According to r2SCAN, the zirconium zinc nitride Zr₄Zn₂N (Fd3̄m, cubic) has an intraband plasma frequency of 1.67 eV, a root-mean-square Fermi velocity of 1.50 ×10⁵ m/s and a resistivity–mean free path product (ρλ) of 31.9 ×10⁻¹⁶ Ω m².
According to r2SCAN, Cd1 O6 P2 Rb2 (R3̄m, rhombohedral) has a calculated minimum vertical gap between the valence and conduction bands of 4.28 eV.
According to r2SCAN, intermetallic Ta₄Nb₃Mn (P4/mmm, tetragonal) has a 5d orbital population per Ta atom (occupied states) of 4.0, a centroid of the occupied Ta 5d PDOS (E_F = 0) of -1.89 eV, a 4d orbital population per Nb atom (occupied states) of 4.3, a centroid of the occupied Nb 4d PDOS (E_F = 0) of -1.78 eV, a 3d orbital population per Mn atom (occupied states) of 5.9 and a centroid of the occupied Mn 3d PDOS (E_F = 0) of -1.59 eV.
According to r2SCAN, the terbium iridium germanide Tb₂Ir₃Ge₅ (Ibam, orthorhombic) has a 4p orbital population per Ge atom (occupied states) of 2.8 and a centroid of the occupied Ge 4p PDOS (E_F = 0) of -4.05 eV.
At the r2SCAN level, the scandium manganese aluminum carbide Sc₂Mn₄Al₃C₃ (C2/c, monoclinic) shows a principal EFG component V_zz at the Sc site of -1.20 ×10²¹ V/m², a scandium electric field gradient (EFG) asymmetry parameter of 0.36, a magnitude of the Sc quadrupole coupling constant of 6.37 MHz and a Sc NQR frequency ν_NQR (highest line) of 1.35 MHz.
At the r2SCAN+rVV10 level, K2CdHfSe4 (P2/m) shows an E_form of -1.34 eV per atom.
According to r2SCAN, the yttrium magnesium gallium sulfide YMgGaS₄ (Imma, orthorhombic) has a Ga–S nearest-neighbor distance of 2.31 Å, a Mg–S nearest-neighbor distance of 2.62 Å and an Y–S nearest-neighbor distance of 2.70 Å.
At the r2SCAN level, the vanadium phosphide VP₄ (C2/c, monoclinic) shows a ρλ along the worst axis of 53.0 ×10⁻¹⁶ Ω m² and a transport spin polarisation of 7 %.